1. OH-terminated α-cristobalite SiO2(101) with 4.9 single Si-OH groups per nm², band of the C-C stretch of CH2 bonded to C and Si (mixed with the C-C stretch of CH3 bonded to C; skeletal bend at Si bonded to C and three O; the higher in wavenumber of 2 such; one mode per cell) at the reacting site after the step O-H* + Si(nPr)(OMe)3 → O-Si(nPr)(OMe)2* + MeOH, 1.6 nm² surface cell: r2SCAN+rVV10 (remark: the product may have lower forms) average length of the stretching bonds 1.538 Å, Cartesian IFC between the bonded atoms in the bond direction 16.3 eV/Å², participation of the named motion in the band 28 %
2. reduced-density amorphous InGaZnO4 (ρ = 4.75 g cm⁻³), O atom (neighbours Zn at 1.85 Å (which has 3 O), Zn at 1.91 Å (4 O), In at 2.17 Å (5 O); 2.7 Å from the defect) with the most spin in its sphere at interstitial H (charge 0; as H on metal; nearest metals Zn at 1.7 Å, Ga at 2.0 Å, Zn at 3.3 Å, Zn at 3.7 Å and In at 3.7 Å): HSE06 on r2SCAN geometries (remark: a learned potential made the glass; the structure isn't a minimum in HSE06; this form is never the stable one in HSE06) integrated s spin density within the atom's PAW sphere 0.006 electrons, p contribution to the atom's net spin in its projector augmented-wave (PAW) sphere 0.254 electrons
3. Ru (space group P6_3/mmc, no. 194), unsupported 2.99-nm-thick nanosheet with (0001) faces, made, 14 layers of atoms, upper face decorated with ordered oxygen adatoms (7.9 nm⁻²), J ∥ [11-20], T = 300 K: RPBE on rescaled r2SCAN geometries (remark: not checked against measurements; a slightly lower magnetic state may exist) G_ball/W 49.4 G₀/nm, ballistic electrical conductance divided by cross-section area 1.27 ×10¹⁵ S/m², ballistic G/A as a fraction of the bulk value 0.885, electrical conductivity normalized to the bulk value for the same constant relaxation time 0.682, ballistic conductance normalized to the clean-film value in the same crystallographic direction 0.858
4. monoclinic HfO2 (space group P2_1/c, no. 14), H-F pair (H_i–F_i), q = +1, point group C1: r2SCAN d(H–O) at the defect 0.973 Å, H···O distance from the defect H atom to the nearest acceptor it points toward 1.85 Å, shortest F–O bond length at the defect 2.143 Å, net spin magnetic moment 1 μB